{"compound": "Ag6 Ga8 In1", "space_group": "#148", "method": "r2SCAN", "bulk resistivity times mean free path along the axis where the product is largest [×10⁻¹⁶ Ω m²]": 23.8}